Calculated properties

Co2Pt3Zn (space group P4/mmm) by HSE => calculated band gap 0.0 eV
La3FeO6 (space group Cmc2_1, orthorhombic) by r²SCAN+U => formation enthalpy -3.3 eV per atom
CuFe5(PO4)6 (space group R3, rhombohedral) by HSE => largest unsigned sphere-projected magnetic moment among iron sites 4.16 μ_B, largest unsigned sphere-projected magnetic moment among copper sites 1.17 μ_B
KEuMo2O8 (space group P-1, triclinic) by r²SCAN => formation energy relative to the convex hull 0.0 meV atom⁻¹, cohesive energy 5.57 eV per atom, ρ 4.88 g/cm^3
Y8Bi3Te4Se (space group R-3m) by r²SCAN+rVV10 => plasma energy ħω_p 3.18 eV, root mean square (RMS) electron velocity on the Fermi surface 5.28 ×10⁵ m/s, resistivity–mean free path product (ρλ) 27.3 ×10⁻¹⁶ Ω m², smallest intraband plasma frequency 3.10 eV, max. plasma freq. 3.33 eV, ρ_0λ along the best axis 24.6 ×10⁻¹⁶ Ω m²
AgHf4S8 (space group R-3m) by r²SCAN => ρ × λ (worst axis) 254 ×10⁻¹⁶ Ω m²
CsCl-type LaCd by r²SCAN => magnetization M 0.2 Bohr magnetons per atom
Sc5Ni4Pt (space group P4/mmm, tetragonal) by r²SCAN => DOS(E_F) (with SOC) 0.63 per eV per atom, binding energy per atom relative to free atoms (SOC included) 4.97 eV per atom